DFT results

r2SCAN meta-GGA run on Ti5TaN6 (P-3m1) finished: ρ_calc = 7.210 g cm⁻³, mean nearest-neighbour distance = 2.125 Å, cell length a = 3.007 Å, c-axis lattice parameter = 14.84 Å, ⟨d⟩ from the Ta site to its 6 NNs = 2.182 Å
r2SCAN meta-GGA run on Y4Ti4Ga3Ge (I4mm) (remark: doubtful) finished: total magnetic moment per atom = 0.3 Bohr magnetons per atom
HSE06 hybrid DFT run on SrScGa2 (Amm2) finished: computed band-gap energy = 0.0 eV
PET-OMat-S (machine-learned potential) run on InAlSb2 (P3m1) finished: volume = 33 Å³/atom